Simulation summary

According to r2SCAN, Ba4PBiO in I4mm has an a-axis lattice constant of 5.178 Å and a lattice parameter c of 18.38 Å.

According to HSE06, BaMgAu2 in R-3m, rhombohedral (remark: doubtful: it includes the strain energy of another functional's geometry) has an enthalpy of formation of -0.65 eV/atom.

According to DD-r2SCANH, Se-site Bi in Mg2CdHgSe4 in I-42m, tetragonal (1 in 16) has a calculated largest eigenvalue gap in the neighborhood of the Fermi level of 0.412 eV and a calculated energy separation between the highest filled and lowest empty states of 0.000 eV.

At the HSE06 level, a (10-10) slab of hexagonal YH3O3 in P63/m, hexagonal (10.8 Å film) shows a valence band maximum below the vacuum level of 6.76 eV.

According to BEEF-vdW, Rh4Co in I4/m, tetragonal has an electronic DOS in a window of about ±0.4 eV centered on the Fermi energy of 1.417 states/eV per atom, a DOS spin polarization near E_F of -3.26 % and a max. atomic spin moment m_s of 1.659 Bohr magnetons.

According to HSE06, Sc6IrTe2 in P31m has an electronic DOS in a window of about ±0.4 eV centered on the Fermi energy of 0.748 states/eV per atom.

According to r2SCAN, Ta3NbC4 in Pm-3m, cubic has an atomic volume of 11.2 A^3/atom.

At the SevenNet-l3i5 (machine-learned potential) level, Ta substituting for Sc (site 3 of 3) in MgSc5Zn4 in P4/mmm (1 in 20) shows a substitution energy of 1.37 eV.

According to PET-OMat-S (machine-learned potential), NiAgCu3 in R3m, rhombohedral has a lowest optical phonon frequency at Γ (imaginary shown as negative) of 57.62 cm-1.

According to HSE12s, a (001) slab of Pt5PdCu6 in P2/m, monoclinic (6.5 Å film) has an electronic DOS in a window of about ±0.2 eV centered on the Fermi energy of 0.340 states/eV per atom.

At the PBEsol+DMFT level, a (0001) slab of potassium hexachloroniobate(IV) in P-3m1, trigonal (11.3 Å film) shows a largest screened d-shell local moment in the paramagnetic phase of 0.917 Bohr magnetons and a largest instantaneous d-shell magnetic moment of 1.594 Bohr magnetons.

According to r2SCAN+rVV10, Ga substituting for Zn (12-fold site) in Sc2Cu2Zn3 in C2/m (1 in 12) has an electronic DOS in a window of about ±0.4 eV centered on the Fermi energy of 0.564 states/eV per atom.

According to TM, a (100) thin film of Pt4In (about 9 Å thick ({310} on the underlying cubic axes), with Pd for the outermost Pt) has a calculated band gap of 0.00 eV.

At the HSE06 level, O-site S in Li5AuO4 in C2/m, monoclinic (1 in 16) shows a substitution energy of 2.35 eV.

According to SG4, Mg3RhZn8 in Cm, monoclinic has an electronic DOS in a window of about ±0.4 eV centered on the Fermi energy of 0.238 states/eV per atom.

According to r2SCAN, a (101) slab of Sc3Ni2Ga in P4/mmm, tetragonal (12.0 Å film) has an average nearest-neighbor distance ⟨d_NN⟩ of 2.610 Å, a separation of the film's two opposite outermost atomic planes of 10.89 Å and a minimum interatomic distance of 2.449 Å.

At the r2SCAN level, CaAgF3 in R3c, rhombohedral shows an a-axis lattice constant of 5.986 Å and a lattice parameter c of 14.97 Å.

According to PBEsol, O-site S (3-fold site) in LuBiO4 in C2/c, monoclinic (1 in 16) has a substitution energy of 3.08 eV.

At the optB88-vdW level, O-site Se in Sc3IrO in Cmcm, orthorhombic (1 in 6) (remark: doubtful: it includes the strain energy of another functional's geometry) shows a substitution energy of 4.86 eV.

At the r2SCAN level, a (100) slab of Ba2Bi in I4/mmm, tetragonal (10.4 Å film) shows an electronic DOS in a window of about ±0.2 eV centered on the Fermi energy of 0.566 states/eV per atom.

At the BEEF-vdW level, a neutral Se monovacancy (site 8 of 8) in ZrTiSn2Se8 in P3m1, trigonal (48-atom cell, from the pure elements) (remark: doubtful: it includes the strain energy of another functional's geometry) shows an E_f of 3.04 eV.

According to PBEsol, the (001) surface of In3Te in Pnma (9.7 Å film) has a surface energy of 0.31 J/m².

At the PBEsol level, a (100) slab of Ti3Au4 in I4/mmm, tetragonal (8.4 Å film) shows a net spin moment of 0.10 μB per atom.

At the HISS level, the (100) surface of SrCo2Ga2 in P4/nmm (4.2 Å film) shows a calculated band gap of 0.00 eV.

At the LDA level, a two-dimensional crystal of Y2O2BrI in P4mm, tetragonal (1 layer) shows an energy of cleavage of 0.15 J/m².

According to r2SCAN+rVV10, Hf-site Mg in hafnium triselenide in P21/m, monoclinic (12.5% Mg) has a calculated largest eigenvalue gap in the neighborhood of the Fermi level of 0.312 eV and a calculated energy separation between the highest filled and lowest empty states of 0.000 eV. In the lab, undoped HfSe3 (ZrSe3 type, P21/m) shows an optical gap of 1.02 eV (diffuse reflectance spectroscopy).

According to HSE06+D3(BJ), a two-dimensional crystal of Mo3S2Se3Te in Cm, monoclinic (1 layer) has a conduction-band effective mass of 0.47 mₑ.

At the PBEsol level, a neutral Pd-on-Hf antisite in HfFePdAl in I-4m2 (32-atom cell) shows a mean radial displacement of the defect's first coordination shell (positive outward) of -0.027 Å and a maximum host-atom displacement of 0.097 Å.

According to HSE06, Cr-site Mn (14-fold site) in V4MoCr3 in Pmmm, orthorhombic (1 in 12) has a substitution energy of 0.08 eV.

According to PBEsol, Ag2HgGeS3Te in Cm, monoclinic has an enthalpy of formation of -0.18 eV/atom.

According to HSE06, W-site Re in WAlO4 in Cmmm, orthorhombic (1 in 4) (remark: doubtful: the cells may differ in a second way, such as a distortion that only some of them made, so their differences needn't come from the stated change) has an electronic DOS in a window of about ±0.4 eV centered on the Fermi energy of 0.000 states/eV per atom and a max. atomic spin moment m_s of 0.533 Bohr magnetons.

At the PET-OMat-S (machine-learned potential) level, RhCo in P-3m1, trigonal (remark: without LO-TO splitting) shows a top zone-centre optical mode of 257 cm-1.